Computed values

Formula & Space group & System & Method & Remark & Lowest frequency of resonant phonon scattering, identified from phase shifts, sharp or broad [THz] \\
\hline
4H-SiC & P63mc & As on C's site, 4H polytype, hexagonal (h) C site, charge +1 & r2SCAN + T-matrix & not checked against measurements; the defect's scattering is probably a little low; a charged defect's resonance can depend on the cell's size & 5.6 \\
α-Ga₂O₃ & - & gallium-site arsenic, in the q = +2 charge state & PBEsol (partly with r2SCAN force constants) + T-matrix & not checked against measurements; the defect's scattering is probably a little low; a charged defect's resonance can depend on the cell's size & 3.9 \\
C & Fd-3m & Ge on C's site, neutral & PBEsol (partly with r2SCAN force constants) + T-matrix & not checked against measurements & 8.6 \\
zinc-blende BAs & - & boron-site yttrium, charge-neutral defect, Y relaxed from the lattice site to an interstitial-like position next to a vacancy & HSE06 (partly with r2SCAN force constants) + T-matrix & not checked against measurements; from a small supercell, whose images affect the defect strongly & 2.7 \\
alpha-Al₂O₃ & R-3c & aluminum-site indium, charge-neutral & HSE06 (partly with r2SCAN force constants) + T-matrix & not checked against measurements & 4.2 \\
Ga1 In1 O4 Zn1 & R3m & zinc-site strontium, ordered model, charge q = 0 & HSE06 (partly with r2SCAN force constants) + T-matrix & not checked against measurements; the real, disordered material conducts heat much less well & 2.2 \\
cubic GaAs & - & boron interstitial, in the q = -1 charge state & PBEsol (partly with r2SCAN force constants) + T-matrix & not checked against measurements; the defect's scattering is probably a little low; a charged defect's resonance can depend on the cell's size; from a small supercell, whose images affect the defect strongly & 1.3 \\
2H-AlN & - & silicon interstitial, in the q = +2 charge state & HSE06 (partly with r2SCAN force constants) + T-matrix & not checked against measurements; the defect's scattering is probably a little low; a charged defect's resonance can depend on the cell's size; rough, as a distortion around the defect is nearly unstable & 2.1 \\